When the reaction O-H* + HfCl4 → O-HfCl3* + HCl at a full inhibitor layer of 1,2-ethanedithiol (bound by ethanedithiol + OH* → C2H5S2* + H2O; 3.3 per nm²), less one molecule per cell, on a-HfO2 (6.7 OH/nm²) (1.19 nm² supercell) is calculated with r2SCAN+rVV10 (remark: an unconfirmed saddle; one patch of a glass that a learned potential made), the Bader charge of the reacting O atom at the transition state is -1.34 e, the Bader charge of the reacting H atom at the transition state is 0.45 e, the Bader charge of the reacting Hf atom at the transition state is 2.48 e and the Bader charge of the reacting Cl atom at the transition state is -0.53 e.